r²SCAN on r²SCAN+rVV10 geometries predicts that polar orthorhombic Pca2₁ HfO2 with Si on an Hf site paired with a vacant O site at the 180° domain wall on (100) (tetragonal component reversed, polar layers kept in register, charge 0, sites (0, 0, 0) and (0.25, -0.25, 0.25) in fractional coordinates of the non-polar parent cell, O site coordination 3, 51 Å² of wall for each defect) (remark: not checked against measurements; the defect partly reverses its neighbours) has a magnitude of the defect energy difference between the two domains of 0.027 eV.